1. AlAs3Sr3 (Cmce, No. 64): r²SCAN mass density 4.24 g/cm3, energy above the convex hull of competing phases -42 meV per atom, cohesive energy 3.78 eV per atom; vs measured: AlAs3Sr3 (orthorhombic): density = 4.29 g/cm³ (200 K, from X-ray cell)